1. cubic BN in F-43m, no. 216, substitutional P impurity at the B site, q = +1, S = 1/2, no scattering by free electrons or holes: r2SCAN + T-matrix and Boltzmann transport (remark: this method missed its lab check on dopants that give free carriers; the defect's scattering is probably a little low; leaves out scattering by the defect's spin or reorientation) threshold defect concentration (lowering the lattice thermal conductivity at 300 K by 10%) 7.7e+18 cm⁻³, threshold defect concentration (lowering the lattice thermal conductivity at 300 K by 50%) 1.4e+20 cm⁻³
2. cubic diamond (C), substitutional Au, neutral defect with 3 unpaired electrons: r2SCAN + T-matrix and Boltzmann transport (remark: this method missed its lab check; leaves out scattering by the defect's spin or reorientation) threshold defect concentration (lowering the lattice thermal conductivity at 300 K by 10%) 1.4e+18 cm⁻³, threshold defect concentration (lowering the lattice thermal conductivity at 300 K by 50%) 1.8e+19 cm⁻³
3. β-SiC, substitutional Pd impurity at the C site, defect charge +2, carrier-phonon scattering not included: r2SCAN + T-matrix and Boltzmann transport (remark: this method missed its lab check on dopants that give free carriers; the defect's scattering is probably a little low; may not be converged in the phonon mesh) threshold defect concentration (lowering the lattice thermal conductivity at 300 K by 10%) 4.6e+18 cm⁻³, threshold defect concentration (lowering the lattice thermal conductivity at 300 K by 50%) 6e+19 cm⁻³
4. B3 AlP, substitutional F impurity at the P site, charge state +2, off-center F, free-carrier scattering neglected: r2SCAN + T-matrix and Boltzmann transport (remark: this method missed its lab check on dopants that give free carriers; the defect's scattering is probably a little low) threshold defect concentration (lowering the lattice thermal conductivity at 300 K by 10%) 4.2e+18 cm⁻³, threshold defect concentration (lowering the lattice thermal conductivity at 300 K by 50%) 5.3e+19 cm⁻³
5. rhombohedral ZnInGaO4 in R3m, no. 160, substitutional Mg impurity at the In site, ordered host, defect charge -1, carrier scattering of phonons omitted, direction-averaged: r2SCAN + T-matrix and Boltzmann transport (remark: this method missed its lab check on dopants that give free carriers; the defect's scattering is probably a little low; the real, disordered material conducts heat much less well) threshold defect concentration (lowering the lattice thermal conductivity at 300 K by 10%) 1.3e+20 cm⁻³
6. alpha-Al2O3 in R-3c, no. 167, substitutional C impurity at the Al site, charge state +1, off-center C, phonon-carrier scattering neglected, directionally averaged: r2SCAN + T-matrix and Boltzmann transport (remark: this method missed its lab check on dopants that give free carriers; the defect's scattering is probably a little low) threshold defect concentration (lowering the lattice thermal conductivity at 300 K by 10%) 3.1e+19 cm⁻³, threshold defect concentration (lowering the lattice thermal conductivity at 300 K by 50%) 5.2e+20 cm⁻³
7. AlN, substitutional O impurity at the N site, +1 charge state, excluding phonon scattering by free carriers, isotropic average: HSE06 (partly with r2SCAN force constants) + T-matrix and Boltzmann transport (remark: the same calculation in r2SCAN missed its lab check on dopants that give free carriers; the defect's scattering is probably a little low) threshold defect concentration (lowering the lattice thermal conductivity at 300 K by 10%) 6.7e+19 cm⁻³
8. zinc-blende AlAs in F-43m, La on Al's site, neutral: PBEsol (partly with r2SCAN force constants) + T-matrix and Boltzmann transport (remark: the same calculation in r2SCAN missed its lab check; from a small supercell, whose images affect the defect strongly) threshold defect concentration (lowering the lattice thermal conductivity at 300 K by 10%) 2e+18 cm⁻³, threshold defect concentration (lowering the lattice thermal conductivity at 300 K by 50%) 3.2e+19 cm⁻³
9. ZnO, substitutional As impurity at the O site, -1 charge state, excluding phonon scattering by free carriers, isotropic average: PBEsol (partly with r2SCAN force constants) + T-matrix and Boltzmann transport (remark: the same calculation in r2SCAN missed its lab check on dopants that give free carriers; the defect's scattering is probably a little low) threshold defect concentration (lowering the lattice thermal conductivity at 300 K by 10%) 7.6e+18 cm⁻³, threshold defect concentration (lowering the lattice thermal conductivity at 300 K by 50%) 1.5e+20 cm⁻³
10. alpha-Ga2O3, substitutional N impurity at the O site, -1 charge state, excluding phonon scattering by free carriers, isotropic average: HSE06 (partly with r2SCAN force constants) + T-matrix and Boltzmann transport (remark: the same calculation in r2SCAN missed its lab check on dopants that give free carriers; the defect's scattering is probably a little low) threshold defect concentration (lowering the lattice thermal conductivity at 300 K by 10%) 5.3e+20 cm⁻³
11. GaAs, substitutional Cu impurity at the Ga site, defect charge -2, carrier-phonon scattering not included: r2SCAN + T-matrix and Boltzmann transport (remark: this method missed its lab check on dopants that give free carriers; the defect's scattering is probably a little low; the change in the bonds probably reaches beyond the atoms calculated) threshold defect concentration (lowering the lattice thermal conductivity at 300 K by 10%) 4.6e+19 cm⁻³, threshold defect concentration (lowering the lattice thermal conductivity at 300 K by 50%) 8.5e+20 cm⁻³
12. Si, substitutional Zr, neutral, Zr relaxed off-center: HSE06 (partly with r2SCAN force constants) + T-matrix and Boltzmann transport (remark: the same calculation in r2SCAN missed its lab check; from a small supercell, whose images affect the defect strongly) threshold defect concentration (lowering the lattice thermal conductivity at 300 K by 10%) 2.2e+18 cm⁻³, threshold defect concentration (lowering the lattice thermal conductivity at 300 K by 50%) 4.5e+19 cm⁻³